When the reaction C2H4* + O* → CH2CH* + OH* on Ru(10-15) is calculated with r²SCAN+rVV10//rev-vdW-DF2 (remark: not checked against measurements), the reaction energy (each species adsorbed separately) is 0.27 eV.
We ran transition-state theory on rev-vdW-DF2//r²SCAN+rVV10 (no better than guessing on published processes) on the initial uptake of MoF6 with no inhibitor on wurtzite CoO(0001) with 5.7 bridging OH per nm² (a model of cobalt's native oxide) versus amorphous Si3N4 with 4.3 NH2 and 4.3 NH per nm² (precursor at 10 Pa) (remark: this method missed its lab check on sticking probabilities; first steps on ideal surfaces, not a film's selectivity; one patch of a glass that a learned potential made; the slab has a lower form; this approach missed its lab check on selectivity; this method nearly closes the oxide's gap; uptake on oxidised Co may be too high) and found that its log10 of the uptake rate on oxidised Co over that on Si3N4 (250 °C) is 2.2, its log10 of the uptake rate on oxidised Co over that on Si3N4 (400 °C) is 2.9 and its log10 of the uptake rate on oxidised Co over that on Si3N4 (550 °C) is 2.8.
We ran HSE06 on r²SCAN geometries on an In atom (neighbours O at 2.09, 2.13, 2.20, 2.25, 2.30 and 2.44 Å; nearest metal Zn at 2.88 Å; 3.87 Å from the defect) at an O vacancy (charge +1; the missing O was bonded to 1 In and 3 Zn; nearest metals In at 2.1 Å, Zn at 2.1 Å, Zn at 2.4 Å, Zn at 3.0 Å and Zn at 3.1 Å) in a-InGaZnO4 at a low density of 4.75 g/cm³ (remark: not checked against measurements; a learned potential made the glass; it may ionize in a larger cell; this method's Ga and In couplings were 30 to 70% too small in two measured radicals; the isotropic part lacks core polarization; this form is never the stable one in HSE06) and found that its isotropic ¹¹⁵In hyperfine coupling is 137 MHz, its principal ¹¹⁵In hyperfine value (smallest in size) is 136 MHz, its principal ¹¹⁵In hyperfine value (middle in size) is 137 MHz and its principal ¹¹⁵In hyperfine value (largest in size) is 138 MHz.
We ran LAK + defect scattering theory on Cu-site B in tetragonal CuAl2 (I4/mcm) (remark: not checked against measurements) and found that its residual resistivity in the dilute limit (averaged over directions) is 3.20 μΩ cm per at.%.